Calculated properties

A neutral Al vacancy ($\mathrm{V_{Al}}$) in AgAl (space group P$\bar{6}$m2) (Ag-rich chemical potentials, 36 atoms per supercell, biaxial ε$_∥$ = +0.8% in (0001)) was studied in LDA (remark: doubtful: it includes the strain energy of another functional's geometry), where its defect formation energy equals 0.3 eV.
Within PBE, a neutral Li interstitial ($\mathrm{Li_{i}}$) in ordered Ge$_{0.125}$Si$_{0.875}$ (space group R3m) (32-atom host supercell, Si-rich regime) (remark: doubtful: it includes the strain energy of another functional's geometry) is found to have a defect formation energy of 0.3 eV.
Within MACE-MPA-0 (machine-learned potential), a neutral Al vacancy in Al3GaP4 (space group P-43m) (32-atom cell, from the pure elements) is found to have a defect formation energy of 3.3 eV.
A neutral O vacancy ($\mathrm{Vac_{O}}$) (next to 1 Nb and 2 V) in NbVO$_5$ (space group P1) (relative to the pure elements, supercell of 28 atoms) was studied in PBE, where its defect formation energy equals 2.3 eV.